1. the aqueous equilibrium [Mo(H2O)6]³⁺ + C5H7O2⁻ ⇌ [Mo(C5H7O2)(H2O)4]²⁺ + 2 H2O, ligand, in any protonation state: acetylacetonate: ωB97M-V/SMD//B3LYP-D4 with no outer waters (remark: this method missed its lab check; the method's mean absolute error on like measurements is 9.3 log units) lg K for complex formation at 25 °C 24.6, Δ<sub>r</sub>G⦵(25 °C) -140.3 kJ mol⁻¹
2. β-silicon nitride, mercury replacing silicon (Hg<sub>Si</sub>), charge -1, spin 1/2, about Cs symmetry, nucleus: N with 3 Si at 1.73 to 1.74 Å, 2.58 Å from the atom with the most spin: DD-PBE0 on HSE06 geometries a<sub>iso</sub>(¹⁴N) 9.52 MHz, axial part b of the ¹⁴N hyperfine interaction (A∥ = a<sub>iso</sub> + 2b) 4.32 MHz, C<sub>Q</sub>(¹⁴N) -1.90 MHz, atomic spin population (Voronoi partitioning) 0.077 electrons
3. H at an interstitial site in amorphous In-W oxide (In:W = 14:1 at. ratio): HISS (remark: a learned potential made the glass; not checked against measurements; in r2SCAN it would probably ionise first at most sites) std. dev. of the lowest single-hop energy barrier over sites, H migration among metal sites, charge state -1 0.43 eV
4. InGaZnO4 (P2/m), vacancy of O, Ga and Zn ordered in rows, charge +1, spin 1/2, on the O site with 3 In and 1 Zn at a mean 2.12 Å, about Cs symmetry, nucleus: In with 6 O at 2.15 to 2.21 Å, 5.81 Å from the atom with the most spin: DD-PBE0 on HSE06 geometries (remark: this charge is never the stable one; the isotropic part lacks core polarization) indium-115 isotropic HFC constant 45.7 MHz, anisotropic ¹¹⁵In hyperfine interaction constant b (A∥ = a + 2b) 0.41 MHz
5. amorphous InGaZnO_x (In/Ga/Zn molar ratio 3/1/1), O atom (bonded to 2 In, 1 Ga and 1 Zn; to 1 In, 1 Ga and 1 Zn without the defect; 2.50 Å from the defect) at interstitial H (charge -1; as H on metal; nearest metals Ga at 1.8 Å, In at 1.9 Å, Zn at 3.0 Å, In at 3.4 Å and In at 3.4 Å): HSE06 on r2SCAN geometries (remark: such values missed their lab check; a learned potential made the glass; usually not the lowest form at this charge; the sign means little, as η is near 1) ¹⁷O QCC (C_Q) 2.90 MHz
6. Hf diffusion along the (10-12)[1-210] symmetric tilt grain boundary in hcp Ru: DFT-r2SCAN (remark: this method missed its lab check) migration energy of the Hf–vacancy pair on Ru sites along [1-210] 2.46 eV, migration energy of the Hf–vacancy pair on Ru sites along [10-1-1] 3.45 eV
7. clean α-Al<sub>2</sub>O<sub>3</sub>(0001) slab, surface Al atom (bonded to 3 O, and to O of the adsorbate; 0.2 Å above the adsorbate-free surface's top heavy atom; one of 3 alike) beside intact adsorbed dicobalt hexacarbonyl tert-butylacetylene, 0.73 nm⁻² coverage: PBEsol ΔSCF on r2SCAN+rVV10 geometries (remark: its lab check passed, but had no case like this; a bond of the surface opens) Al 2p3/2 binding energy shift relative to the substrate peak 0.27 eV
8. aqueous cleavage of the Si-O bond of Si(OH)2-O in the ring Si(OH)2O(SiH2O)3 (a cluster model of SiO2) by HF with HCl, explicit solvation by 3 extra waters, 1 molar etchant in preassociated form, associative channel: PBE0-D3(BJ)/SMD//B3LYP-D4 (remark: this method missed its lab check; the change with temperature is unreliable) log10 k (Eyring, per bond, k in s⁻¹, 80 °C, 1 M preassociated etchant) 2.3
9. amorphous ternary oxide containing indium and zinc in a mole ratio of 5 to 1, O atom (bonded to 3 In; 3.75 Å from the defect) at an O vacancy holding two H (charge +2; as one H on metal and a hydroxyl; the missing O was bonded to 3 In; nearest metals In at 1.9 Å, In at 2.2 Å, In at 2.7 Å, In at 3.1 Å and In at 3.3 Å): DFT-r2SCAN (remark: not checked against measurements; a learned potential made the glass; without the cell's charged background, about 0.2 eV higher per unit of positive charge; with the core hole its sign may differ) initial-state chemical shift of the O 1s binding energy from its mean in the defect-free film -0.56 eV, initial-state O 1s core-level binding energy shift relative to the same atom in the defect-free structure 0.01 eV
10. reaction Rh(cyclo[CH2CHCHCHCHCH])(EtCp)* → Rh(EtCp)* + cyclo[CH2CHCHCHCHCH]* on Rh(100): RPBE//rev-vdW-DF2 (remark: this method puts whole depositions too far uphill; an adsorbate's ring lies on the surface, and has nearly left its metal) energy of reaction with all species adsorbed separately -0.71 eV
11. N_Si associated with H near the interface between SiO<sub>2</sub> and Si(001), model 3, in the amorphous SiO<sub>2</sub>, 0.8 Å away from interface 1: DFT-HSE06 (remark: one site in one model; one charge is only metastable; this method missed its lab check) E(0/-1) − E<sub>V</sub>, with E<sub>V</sub> of Si 1.35 eV
12. amorphous ternary oxide containing indium and zinc in a mole ratio of 1 to 5, Zn atom (bonded to 3 O; to 4 O without the defect; 2.33 Å from the defect) at an O vacancy (charge 0; the missing O was bonded to 1 In and 3 Zn; nearest metals Zn at 1.6 Å, Zn at 2.1 Å, Zn at 2.3 Å, In at 2.6 Å and Zn at 3.3 Å): LAK on r2SCAN geometries (remark: such values missed their lab check; a learned potential made the glass) ⁶⁷Zn quadrupole coupling C_Q (eQV_zz/h) 53.0 MHz
13. hydroxylated α-cristobalite SiO<sub>2</sub>(101) (single silanols, 4.9 OH/nm²), band of the O-H stretch of hydrogen-bonded OH bonded to Si (one mode per cell) at the reacting site after the step O-SiMe3* + MoO2Cl2 → O-MoO2Cl* + SiMe3Cl (earlier: SiMe3(NMe2) binds at O-H and loses NMe2 as HNMe2), 1.6 nm² per periodic cell: DFT-PBEsol (remark: such values missed their lab check in r2SCAN+rVV10; the product may have lower forms) harmonic wavenumber 3297 cm-1
14. adsorbed IrCl(CO)<sub>3</sub> on Ir(111) with preadsorbed B at 21.3 atoms/nm², slab cell with a surface area of 1.03 nm²: rev-vdW-DF2 (remark: the surface itself rearranges; an adsorbed state may be short-lived; the search may have missed a lower arrangement of the layer) Bader net charge Q<sub>ads</sub> -1.37 e, adsorbate-induced work function change -0.08 eV, largest harmonic frequency of the adsorbed species 2080 cm-1
15. bare Cu(111), surface Cu atom (bonded to 9 Cu, and to N of the adsorbate; 0.2 Å above the adsorbate-free surface's top heavy atom) beside the adsorbed product of the step NMe2* → MeN=CH2* + H* (earlier: NMe2 is adsorbed alone), coverage 1.14 per nm²: r2SCAN ΔSCF on r2SCAN+rVV10 geometries (remark: its lab check passed, but had no case like this; the product may have lower forms) Cu 2p3/2 core-level binding energy relative to E<sub>F</sub> (calibrated against one experimental peak) 932.54 eV, Cu 2p3/2 binding energy shift relative to the substrate peak -0.26 eV, initial-state Cu 2p3/2 chemical shift referenced to the substrate signal -0.18 eV, final-state (screening) contribution to the Cu 2p3/2 binding energy shift from the substrate line -0.08 eV
16. OH–Si(111) with one OH on every atop site, band of the Si-O stretch of OH bonded to Si (mixed with the bend of OH bonded to Si; motion of the slab's own bonds; 5 modes per cell) at the reacting site after the step O-H* + HfCl4 → O-HfCl3* + HCl, 1.2 nm² per periodic cell: DFT-PBEsol (remark: not checked against measurements; an idealized termination; the product may have lower forms) IR intensity per cell with the field normal to the surface 120 km/mol
17. ferroelectric orthorhombic hafnia, nitrogen replacing oxygen neighboring titanium replacing hafnium (N<sub>O</sub>–Ti<sub>Hf</sub>), charge 0, spin 1/2, on the O site with 3 Hf at a mean 2.10 Å, about C1 symmetry, nucleus: O with 3 Hf at 2.04 to 2.15 Å, 2.86 Å from the atom with the most spin: PBEsol on HSE06 geometries (remark: this charge is never the stable one; the electron may be partly the host's own) isotropic part of the ¹⁷O hyperfine tensor -5.92 MHz, ¹⁷O anisotropic hfi parameter (A∥ − a)/2 -3.55 MHz, ¹⁷O NQCC 1.79 MHz, atomic spin population (Voronoi partitioning) 0.021 electrons
18. Mo(110) with no preadsorbed species, band of the bend of CH bonded to two C and Co (mixed with the C-C stretch of CH bonded to two C and Co; the highest in wavenumber of 6 such; 2 modes per cell) at the reacting site after the step CoCp(CO)2 → Co(C5H5)(CO)* + CO*, 1.1 nm² per periodic cell: r2SCAN+rVV10 (remark: such values missed their lab check in r2SCAN+rVV10; the product may have lower forms) intensity-weighted mean harmonic frequency 1432 cm-1, harmonic frequency with H replaced by D 1307 cm-1
19. protonolysis channel of the gas-phase Ta(CH<sub>3</sub>)<sub>3</sub>Cl<sub>2</sub> + CH<sub>3</sub>C(O)OH reaction leading to Ta(CH<sub>3</sub>C(O)O)(CH<sub>3</sub>)<sub>3</sub>Cl + HCl: ωB97M-V//ωB97X-D3(BJ) Eckart tunneling coefficient of the highest-lying transition state at 100 °C 1, Eckart tunneling coefficient of the highest-lying transition state at 200 °C 1, Eckart tunneling coefficient of the highest-lying transition state at 300 °C 1, Eckart tunneling coefficient of the highest-lying transition state at 400 °C 1
20. tetragonal STO, iridium replacing titanium (Ir<sub>Ti</sub>), charge +1, spin 1, about C1 symmetry, nucleus: Sr with 12 O at 2.64 to 2.87 Å, 3.4 Å from the atom with the most spin: DFT-HSE06 (remark: some of the distortion may be the host's own) atomic spin population (Voronoi partitioning) 0.001 electrons
21. HfSe<sub>2</sub> monolayer supported on a polar α-In<sub>2</sub>Se<sub>3</sub>-like In<sub>2</sub>Te<sub>3</sub> monolayer, (2×2)/(√3×√3)R30° supercell, polar layer strained to match, polarization pointing away from HfSe<sub>2</sub> on its octahedral side: rev-vdW-DF2 with spin-orbit coupling (remark: not checked against measurements) VBO (HfSe<sub>2</sub> − polar layer) 0.037 eV, HfSe<sub>2</sub> VB edge position relative to E<sub>vac</sub> below the polar layer -4.568 eV, CBM of HfSe<sub>2</sub> relative to the CBM of the polar layer -0.141 eV, energy of the HfSe<sub>2</sub> conduction band bottom minus the vacuum energy under the polar layer -4.275 eV
22. reaction of the HF<sub>2</sub>⁻ anion with SiF<sub>3</sub>–OSi(OH)<sub>3</sub> (model compound for SiO<sub>2</sub>) that cleaves the Si–O linkage in water, no extra explicit H2O, [etchant] = 1 M, associative mechanism: DLPNO-CCSD(T)/CBS//B3LYP-D4 plus ωB97M-V/SMD solvation (remark: this method missed its lab check; with so few waters the separated reactants lie too high, so the etchant seems too reactive) complexation free energy at 25 °C (reactant complex minus separated reactants) -8.2 kJ mol⁻¹, relative Gibbs energy of TS1 (Si-F bond forming and H transfer, 25 °C, separated reactants taken as zero) 3.9 kJ mol⁻¹, ΔG(INT1, adduct) at 25 °C relative to separated reactants -32.9 kJ mol⁻¹, ΔG‡ of TS2 (Si–F bond making with H transfer, 25 °C) measured from the separated reactants 33.5 kJ mol⁻¹, ΔG(IM2) relative to isolated reactants (adduct, T = 25 °C) -45.3 kJ mol⁻¹, free energy at 25 °C of the third activated complex (cleavage of the Si-O bond) with the separated reactants taken as zero -42.1 kJ mol⁻¹
23. gaseous Ni(CO)2(OH2), name: aquadicarbonylnickel: G0W0@ωB97X-D3(BJ)//ωB97X-D3(BJ) (remark: not checked against measurements) binding energy of the occupied level numbered 1 from the HOMO, degenerate sets counted once 7.3 eV, binding energy of the occupied level numbered 2 from the HOMO, degenerate sets counted once 7.4 eV, binding energy of the occupied level numbered 3 from the HOMO, degenerate sets counted once 7.5 eV, binding energy of the occupied level numbered 4 from the HOMO, degenerate sets counted once 7.6 eV, binding energy of the occupied level numbered 5 from the HOMO, degenerate sets counted once 7.9 eV, binding energy of the occupied level numbered 6 from the HOMO, degenerate sets counted once 14.2 eV
24. Pca2_1 HfO<sub>2</sub>:Ca with 3.12% Ca on the cation sublattice and 1.56% compensating plus 1.56% uncompensated V_O on the O sublattice, fully relaxed, single Hf<sub>31</sub>CaO<sub>62</sub> SQS: r2SCAN+rVV10 (remark: not checked against measurements) Hill bulk modulus, B<sub>H</sub> 219 GPa, G<sub>VRH</sub> 111 GPa